DFT results

Ta₃Pd₂ (space group I4/mmm, no. 139), Au at the Pd position (AuPd), 5.56% Au by HISS => density of states N(E) averaged over approximately E_F ± 0.4 eV 0.496 states/eV per atom
Ba₄RhP (space group P1̄, no. 2) by GGA-PBEsol => a-axis length 4.511 Å, b lattice parameter 7.914 Å, c lattice constant 8.026 Å, ρ_calc 4.179 g/cc, mean distance to the closest neighbouring atom 3.053 Å, mean P–neighbor distance (6 nearest neighbors) 3.116 Å
Ce₂YCd₉ (space group Immm, no. 71) by PBEsol+SOC => magnetic moment per atom 0.15 μ_B/atom
MgMnF₄ (space group P2₁/c, no. 14), Br at the F position (BrF) (next to 1 Mg and 2 Mn), 1 in 24 by HSE => a-axis length 5.799 Å, b lattice parameter 4.881 Å, c lattice constant 5.752 Å, average distance from the dopant site to its 3 nearest neighbors 2.454 Å, ΔV/V (per-atom volumes) 4.050 %